## titanium disilicide [Fddd, #70], C54 phase, b < a < c setting, under hydrostatic tension
DFT (r2SCAN) results
length of the most stretched Ti–Si bond at 0% mean linear strain: 2.778 Å
length of the most stretched Ti–Si bond at 0.8% mean linear strain: 2.807 Å
length of the most stretched Ti–Si bond at 2% mean linear strain: 2.852 Å
length of the most stretched Ti–Si bond at 4% mean linear strain: 2.932 Å
length of the most stretched Ti–Si bond at 6% mean linear strain: 3.016 Å
length of the most stretched Ti–Si bond at 8% mean linear strain: 3.107 Å